Relaxed structures from a DFT study of S on Si's site at the perfect 60° dislocation in Si (Fd-3m)

They can include metastable forms and reference structures, such as a clean host or a free molecule. Learned potentials proposed many of the starting structures, and made any amorphous part.

The defect in the dipole's cell (SSi575, charge +2, net moment 0.6 μB), relaxed in r2SCAN:
576
Lattice="18.2425 -18.9558 -1.0481 21.6862 18.9558 0.6063 0 0 15.3992" pbc="T T T"
Si 23.815 -0.418 -0.158
Si 17.627 -2.762 -0.062
Si 25.958 0.414 -0.144
Si 19.817 -16.2 0.006
Si 15.453 -15.431 0.049
Si 22.103 -15.402 0.02
Si 15.475 -3.598 0.003
Si 22.102 -3.566 -0.029
Si 24.313 -2.753 -0.004
Si 15.63 -13.082 0.128
Si 22.271 -13.033 0.07
Si 17.837 -12.252 0.083
Si 24.546 -12.271 0.112
Si 17.887 -9.892 0.103
Si 24.593 -9.877 0.11
Si 20.099 -9.089 0.08
Si 13.498 -6.835 0.141
Si 20.047 -6.725 0.05
Si 26.843 -6.654 0.13
Si 15.641 -5.951 0.082
Si 22.259 -5.931 0.052
Si 11.299 -3.175 0.139
Si 13.538 -9.154 0.169
Si 26.849 -9.078 0.171
Si 29.094 -5.76 0.199
Si 29.095 -3.301 0.154
Si 11.338 -9.887 0.336
Si 10.894 -0.927 0.329
Si 31.534 -2.628 0.359
Si 9.129 -6.143 0.474
Si 38.795 -0.426 0.511
Si 32.257 -0.325 0.476
Si 34.52 0.399 0.533
Si 6.914 -6.785 0.596
Si 9.145 -3.857 0.587
Si 34.91 2.74 0.705
Si 4.994 -2.742 0.753
Si 30.799 3.825 0.906
Si 33.022 6.762 0.875
Si 5.436 -0.407 0.967
Si 7.71 0.314 1.037
Si 1.144 0.412 0.97
Si 30.808 6.114 0.998
Si 8.399 2.623 1.134
Si 28.6 9.864 1.128
Si 28.678 3.042 1.259
Si 10.843 3.292 1.343
Si 10.841 5.745 1.298
Si 26.459 6.759 1.281
Si 13.086 9.06 1.318
Si 26.414 9.095 1.269
Si 24.303 13.069 1.342
Si 29.079 0.773 1.389
Si 17.676 5.911 1.432
Si 24.3 5.926 1.376
Si 13.094 6.634 1.362
Si 19.888 6.708 1.427
Si 19.836 9.072 1.397
Si 15.343 9.86 1.375
Si 22.046 9.878 1.369
Si 22.097 12.238 1.391
Si 15.39 12.255 1.375
Si 17.664 13.019 1.412
Si 24.462 15.421 1.418
Si 15.623 2.726 1.497
Si 22.327 2.739 1.526
Si 17.833 3.545 1.515
Si 24.488 3.577 1.454
Si 17.833 15.388 1.464
Si 20.118 16.187 1.473
Si 13.976 -0.455 1.673
Si 20.531 -0.417 1.734
Si 16.116 0.389 1.665
Si 22.709 0.396 1.75
Si 27.131 -0.334 1.845
Si 18.742 -15.401 1.938
Si 18.753 -3.569 1.881
Si 14.376 -2.805 1.921
Si 20.939 -2.764 1.873
Si 16.501 -16.237 1.957
Si 18.924 -13.041 1.999
Si 21.164 -12.241 1.995
Si 21.216 -9.873 2.006
Si 16.795 -9.099 2.034
Si 23.454 -9.087 2.024
Si 16.737 -6.744 2.009
Si 23.415 -6.708 1.99
Si 18.922 -5.93 1.967
Si 25.65 -5.899 2.031
Si 12.363 -3.906 2.044
Si 25.534 -3.518 1.956
Si 27.774 -2.637 2.023
Si 14.577 -12.262 2.063
Si 14.611 -9.925 2.092
Si 27.974 -9.922 2.115
Si 30.23 -6.622 2.144
Si 12.437 -6.188 2.117
Si 32.519 -5.881 2.248
Si 10.238 -9.163 2.298
Si 32.643 -3.494 2.287
Si 31.243 0.68 2.35
Si 10.231 -6.863 2.361
Si 34.991 -2.763 2.35
Si 35.516 -0.434 2.45
Si 5.867 -5.963 2.542
Si 8.129 -2.948 2.545
Si 37.777 0.378 2.458
Si 5.942 -3.637 2.646
Si 33.96 3.614 2.671
Si 10.848 -0.893 2.774
Si 31.762 2.929 2.776
Si 34.058 5.943 2.773
Si 2.189 -0.394 2.896
Si 4.476 0.408 2.934
Si 8.57 -0.666 2.957
Si 4.949 2.746 2.994
Si 29.716 6.827 2.965
Si 29.699 9.13 3.026
Si 7.297 3.467 3.06
Si 7.419 5.858 3.094
Si 27.557 6.023 3.204
Si 9.708 6.599 3.199
Si 11.963 9.9 3.226
Si 25.32 9.909 3.192
Si 25.352 12.244 3.241
Si 12.151 2.627 3.323
Si 27.649 3.695 3.294
Si 14.286 5.877 3.307
Si 16.521 6.69 3.344
Si 23.195 6.722 3.303
Si 16.481 9.071 3.309
Si 23.14 9.077 3.281
Si 18.72 9.858 3.322
Si 18.773 12.228 3.334
Si 21.012 13.03 3.325
Si 25.558 2.784 3.411
Si 14.4 3.495 3.387
Si 21.19 3.554 3.436
Si 21.01 5.913 3.354
Si 21.191 15.391 3.388
Si 23.433 16.225 3.366
Si 12.693 0.309 3.503
Si 19.002 2.746 3.458
Si 17.219 -0.422 3.633
Si 19.384 0.399 3.63
Si 23.892 -0.405 3.71
Si 26.047 0.474 3.741
Si 15.486 -3.6 3.849
Si 22.103 -3.561 3.821
Si 17.635 -2.765 3.795
Si 24.319 -2.75 3.849
Si 19.809 -16.196 3.857
Si 15.466 -15.434 3.9
Si 22.094 -15.395 3.869
Si 22.268 -13.029 3.919
Si 17.839 -12.254 3.933
Si 20.1 -9.088 3.929
Si 20.047 -6.723 3.897
Si 15.642 -5.955 3.938
Si 22.261 -5.928 3.901
Si 11.222 -2.994 3.852
Si 15.63 -13.079 3.97
Si 24.543 -12.268 3.959
Si 17.888 -9.892 3.953
Si 24.591 -9.876 3.959
Si 13.545 -9.181 4.049
Si 26.848 -9.08 4.02
Si 13.513 -6.87 4.045
Si 26.839 -6.656 3.978
Si 29.091 -5.771 4.042
Si 29.081 -3.322 3.999
Si 11.34 -9.903 4.191
Si 31.514 -2.656 4.204
Si 9.139 -6.093 4.311
Si 32.114 -0.334 4.267
Si 34.436 0.4 4.349
Si 6.925 -6.754 4.437
Si 9.139 -3.796 4.412
Si 38.81 -0.431 4.371
Si 5.018 -2.744 4.616
Si 34.929 2.73 4.562
Si 33.017 6.746 4.73
Si 1.134 0.417 4.818
Si 30.8 3.788 4.766
Si 5.536 -0.419 4.855
Si 30.804 6.085 4.852
Si 7.88 0.293 4.973
Si 8.432 2.629 4.993
Si 28.601 9.894 4.97
Si 26.427 6.845 5.092
Si 26.399 9.16 5.104
Si 10.858 3.3 5.201
Si 10.847 5.749 5.152
Si 24.295 5.942 5.227
Si 13.099 6.636 5.213
Si 13.089 9.06 5.17
Si 19.838 9.071 5.246
Si 15.345 9.859 5.226
Si 22.05 9.877 5.213
Si 22.1 12.239 5.239
Si 15.393 12.252 5.227
Si 24.31 13.062 5.187
Si 15.62 2.727 5.344
Si 28.716 2.968 5.276
Si 24.448 3.588 5.319
Si 17.675 5.908 5.282
Si 19.889 6.705 5.276
Si 17.667 13.014 5.263
Si 17.838 15.38 5.316
Si 24.477 15.418 5.272
Si 20.12 16.184 5.323
Si 22.302 2.749 5.382
Si 17.839 3.541 5.366
Si 13.846 -0.498 5.498
Si 16.014 0.379 5.503
Si 20.538 -0.417 5.571
Si 22.698 0.405 5.572
Si 18.757 -3.572 5.735
Si 20.942 -2.764 5.725
Si 27.239 -0.33 5.71
Si 16.498 -16.235 5.817
Si 18.742 -15.404 5.797
Si 21.163 -12.242 5.848
Si 23.415 -6.708 5.84
Si 18.93 -5.931 5.818
Si 12.292 -3.734 5.808
Si 25.537 -3.514 5.807
Si 14.38 -2.806 5.76
Si 18.922 -13.043 5.852
Si 14.595 -12.274 5.919
Si 21.215 -9.873 5.857
Si 16.802 -9.096 5.885
Si 23.454 -9.087 5.876
Si 16.746 -6.741 5.86
Si 12.39 -6.059 5.933
Si 25.65 -5.896 5.883
Si 27.786 -2.648 5.874
Si 14.63 -9.948 5.951
Si 27.974 -9.918 5.965
Si 30.23 -6.618 5.994
Si 10.242 -9.139 6.136
Si 32.52 -5.88 6.097
Si 32.644 -3.492 6.136
Si 10.223 -6.837 6.2
Si 34.99 -2.763 6.195
Si 31.373 0.65 6.247
Si 35.479 -0.428 6.269
Si 37.759 0.381 6.295
Si 5.883 -5.951 6.396
Si 8.191 -2.944 6.418
Si 29.091 0.884 6.399
Si 5.987 -3.622 6.51
Si 34.001 3.625 6.529
Si 31.817 2.935 6.624
Si 34.075 5.951 6.623
Si 2.171 -0.396 6.729
Si 4.438 0.417 6.745
Si 4.947 2.749 6.834
Si 29.708 6.859 6.795
Si 8.772 -0.72 6.914
Si 7.296 3.481 6.899
Si 7.417 5.867 6.939
Si 29.702 9.158 6.864
Si 27.505 6.175 7.021
Si 9.708 6.605 7.048
Si 27.566 3.892 7.083
Si 23.141 9.09 7.133
Si 11.963 9.904 7.076
Si 25.319 9.927 7.05
Si 25.362 12.261 7.097
Si 12.154 2.597 7.181
Si 25.56 2.789 7.244
Si 14.397 3.486 7.238
Si 14.284 5.87 7.16
Si 21.013 5.916 7.207
Si 16.519 6.687 7.195
Si 23.194 6.736 7.152
Si 16.481 9.067 7.159
Si 18.72 9.855 7.171
Si 18.772 12.224 7.185
Si 21.011 13.025 7.174
Si 21.186 15.385 7.237
Si 23.424 16.22 7.208
Si 19.006 2.749 7.316
Si 21.194 3.557 7.302
Si 12.756 0.285 7.426
Si 17.221 -0.416 7.454
Si 23.819 -0.406 7.533
Si 19.4 0.401 7.468
Si 25.956 0.441 7.531
Si 17.629 -2.758 7.64
Si 19.819 -16.203 7.709
Si 22.104 -15.402 7.721
Si 15.477 -3.594 7.704
Si 22.104 -3.561 7.672
Si 24.314 -2.742 7.696
Si 15.465 -15.435 7.77
Si 15.633 -13.084 7.831
Si 22.272 -13.034 7.771
Si 17.84 -12.252 7.786
Si 24.547 -12.27 7.812
Si 17.889 -9.892 7.805
Si 24.593 -9.876 7.811
Si 20.1 -9.087 7.782
Si 13.502 -6.828 7.84
Si 20.048 -6.723 7.751
Si 26.843 -6.65 7.829
Si 15.644 -5.946 7.783
Si 22.261 -5.927 7.752
Si 11.301 -3.17 7.838
Si 13.544 -9.146 7.868
Si 26.85 -9.076 7.871
Si 29.096 -5.762 7.895
Si 29.096 -3.308 7.852
Si 11.344 -9.872 8.033
Si 10.894 -0.923 8.028
Si 31.538 -2.641 8.058
Si 9.132 -6.133 8.173
Si 38.798 -0.428 8.22
Si 32.228 -0.333 8.163
Si 34.5 0.392 8.226
Si 6.915 -6.771 8.294
Si 9.147 -3.85 8.287
Si 34.927 2.729 8.432
Si 4.995 -2.743 8.452
Si 30.802 3.86 8.568
Si 33.029 6.779 8.567
Si 5.437 -0.408 8.666
Si 7.711 0.314 8.736
Si 1.147 0.408 8.675
Si 30.814 6.143 8.679
Si 8.399 2.623 8.832
Si 28.597 9.882 8.822
Si 29.041 0.92 8.855
Si 28.651 3.175 8.987
Si 10.843 3.292 9.041
Si 10.841 5.745 8.997
Si 26.411 6.868 8.964
Si 13.088 9.06 9.019
Si 26.389 9.176 8.973
Si 24.304 13.066 9.039
Si 17.677 5.913 9.132
Si 24.289 5.95 9.079
Si 13.095 6.634 9.061
Si 19.888 6.71 9.126
Si 19.837 9.073 9.097
Si 15.345 9.858 9.076
Si 22.047 9.88 9.066
Si 22.098 12.239 9.09
Si 15.393 12.252 9.078
Si 17.667 13.016 9.113
Si 24.463 15.419 9.116
Si 15.624 2.727 9.196
Si 22.329 2.751 9.247
Si 17.834 3.548 9.215
Si 24.481 3.601 9.165
Si 17.835 15.384 9.167
Si 20.121 16.185 9.175
Si 13.976 -0.452 9.375
Si 20.551 -0.408 9.44
Si 16.116 0.391 9.368
Si 27.19 -0.292 9.474
Si 22.734 0.41 9.455
Si 18.75 -15.401 9.644
Si 18.758 -3.565 9.582
Si 14.378 -2.801 9.622
Si 20.945 -2.757 9.575
Si 16.512 -16.24 9.67
Si 18.927 -13.04 9.701
Si 21.166 -12.238 9.696
Si 21.22 -9.869 9.706
Si 16.795 -9.097 9.734
Si 23.458 -9.08 9.725
Si 16.739 -6.743 9.71
Si 23.422 -6.699 9.689
Si 18.925 -5.926 9.667
Si 25.657 -5.883 9.73
Si 12.365 -3.9 9.745
Si 25.547 -3.496 9.653
Si 27.789 -2.608 9.714
Si 14.574 -12.263 9.762
Si 14.61 -9.925 9.791
Si 27.974 -9.921 9.815
Si 30.229 -6.619 9.845
Si 12.441 -6.181 9.816
Si 10.245 -9.145 9.993
Si 32.519 -5.883 9.95
Si 32.639 -3.496 9.992
Si 31.153 0.697 9.978
Si 10.235 -6.848 10.061
Si 34.986 -2.765 10.051
Si 35.492 -0.434 10.15
Si 5.866 -5.96 10.244
Si 8.129 -2.946 10.246
Si 37.763 0.377 10.16
Si 5.943 -3.634 10.348
Si 31.716 2.926 10.442
Si 33.931 3.616 10.379
Si 10.847 -0.892 10.474
Si 34.053 5.944 10.463
Si 2.193 -0.399 10.599
Si 4.479 0.406 10.635
Si 29.726 6.87 10.643
Si 8.57 -0.664 10.658
Si 4.952 2.744 10.694
Si 29.705 9.166 10.721
Si 7.299 3.467 10.759
Si 7.42 5.858 10.794
Si 27.597 3.909 10.932
Si 27.528 6.196 10.88
Si 9.709 6.599 10.899
Si 11.962 9.902 10.925
Si 25.308 9.935 10.913
Si 12.15 2.627 11.022
Si 14.286 5.878 11.007
Si 16.521 6.691 11.045
Si 23.186 6.733 11.006
Si 16.482 9.07 11.01
Si 23.135 9.087 10.986
Si 18.721 9.858 11.023
Si 18.775 12.226 11.036
Si 25.347 12.262 10.953
Si 21.015 13.028 11.027
Si 25.586 2.822 11.121
Si 14.398 3.495 11.085
Si 21.177 3.558 11.142
Si 21.005 5.917 11.058
Si 21.193 15.388 11.09
Si 23.437 16.219 11.069
Si 12.691 0.309 11.203
Si 18.994 2.746 11.161
Si 17.223 -0.423 11.334
Si 19.389 0.4 11.331
Si 23.963 -0.368 11.408
Si 26.143 0.523 11.413
Si 15.485 -3.603 11.549
Si 22.119 -3.543 11.52
Si 17.634 -2.767 11.495
Si 24.34 -2.725 11.549
Si 19.817 -16.198 11.559
Si 15.456 -15.432 11.599
Si 22.1 -15.395 11.569
Si 22.271 -13.029 11.619
Si 17.839 -12.251 11.632
Si 20.103 -9.082 11.629
Si 20.055 -6.714 11.597
Si 15.639 -5.959 11.638
Si 22.27 -5.914 11.6
Si 11.222 -2.992 11.552
Si 15.627 -13.078 11.669
Si 24.545 -12.266 11.659
Si 17.89 -9.889 11.652
Si 24.593 -9.874 11.658
Si 13.536 -9.191 11.747
Si 26.849 -9.076 11.719
Si 13.508 -6.877 11.745
Si 26.84 -6.651 11.678
Si 29.089 -5.763 11.742
Si 29.08 -3.311 11.694
Si 11.325 -9.913 11.886
Si 31.499 -2.646 11.9
Si 32.038 -0.308 11.928
Si 9.14 -6.091 12.014
Si 34.388 0.408 12.037
Si 6.925 -6.75 12.141
Si 9.138 -3.793 12.113
Si 38.806 -0.432 12.069
Si 5.019 -2.744 12.319
Si 34.912 2.731 12.257
Si 30.739 3.792 12.446
Si 33.006 6.728 12.421
Si 1.133 0.416 12.516
Si 30.775 6.095 12.538
Si 5.538 -0.42 12.557
Si 7.881 0.293 12.675
Si 8.433 2.629 12.694
S 28.633 3.066 12.744
Si 28.601 9.898 12.675
Si 26.415 6.869 12.82
Si 26.395 9.18 12.825
Si 10.858 3.3 12.901
Si 10.847 5.749 12.852
Si 24.289 5.95 12.929
Si 13.098 6.637 12.913
Si 13.088 9.062 12.87
Si 19.836 9.071 12.949
Si 15.344 9.86 12.927
Si 22.047 9.878 12.921
Si 22.099 12.239 12.944
Si 15.392 12.252 12.929
Si 24.31 13.064 12.903
Si 15.612 2.725 13.044
Si 24.437 3.596 13.014
Si 17.672 5.907 12.984
Si 19.885 6.706 12.98
Si 17.666 13.014 12.964
Si 17.836 15.38 13.016
Si 24.478 15.419 12.98
Si 20.118 16.182 13.023
Si 22.295 2.747 13.081
Si 17.83 3.54 13.066
Si 13.843 -0.501 13.196
Si 16.012 0.377 13.2
Si 20.556 -0.415 13.264
Si 22.724 0.408 13.266
Si 18.76 -3.571 13.433
Si 20.946 -2.762 13.423
Si 27.261 -0.297 13.435
Si 16.497 -16.234 13.509
Si 18.742 -15.403 13.491
Si 18.922 -13.042 13.549
Si 21.163 -12.241 13.546
Si 23.419 -6.703 13.539
Si 18.931 -5.93 13.517
Si 12.289 -3.739 13.507
Si 25.547 -3.505 13.507
Si 14.377 -2.81 13.459
Si 14.587 -12.278 13.615
Si 14.625 -9.951 13.65
Si 21.217 -9.871 13.556
Si 16.799 -9.097 13.583
Si 23.456 -9.084 13.574
Si 16.746 -6.742 13.559
Si 12.387 -6.065 13.633
Si 25.655 -5.891 13.584
Si 27.795 -2.626 13.575
Si 27.975 -9.917 13.664
Si 30.227 -6.613 13.695
Si 10.239 -9.151 13.837
Si 32.515 -5.871 13.795
Si 32.637 -3.479 13.833
Si 10.22 -6.846 13.9
Si 34.984 -2.757 13.892
Si 35.458 -0.421 13.955
Si 37.746 0.383 13.986
Si 31.38 0.654 13.957
Si 5.883 -5.954 14.101
Si 8.19 -2.946 14.12
Si 5.986 -3.625 14.212
Si 33.945 3.628 14.199
Si 31.737 2.936 14.325
Si 34.062 5.949 14.322
Si 2.171 -0.394 14.428
Si 4.439 0.419 14.444
Si 29.188 0.441 14.487
Si 4.95 2.75 14.535
Si 29.719 6.844 14.506
Si 8.771 -0.721 14.615
Si 7.298 3.482 14.6
Si 7.418 5.868 14.638
Si 29.698 9.147 14.566
Si 27.604 3.781 14.733
Si 27.54 6.09 14.69
Si 9.708 6.606 14.747
Si 23.141 9.086 14.838
Si 11.962 9.907 14.775
Si 25.324 9.915 14.777
Si 25.364 12.252 14.811
Si 12.152 2.595 14.881
Si 25.559 2.745 14.908
Si 14.394 3.485 14.939
Si 14.282 5.87 14.859
Si 21.012 5.914 14.909
Si 16.517 6.686 14.895
Si 23.195 6.732 14.861
Si 16.479 9.066 14.86
Si 18.717 9.856 14.873
Si 18.771 12.224 14.886
Si 21.009 13.025 14.876
Si 21.185 15.386 14.937
Si 23.422 16.224 14.911
Si 18.997 2.745 15.012
Si 21.183 3.553 14.997
Si 17.22 -0.419 15.147
Si 12.755 0.282 15.125
Si 19.399 0.398 15.158
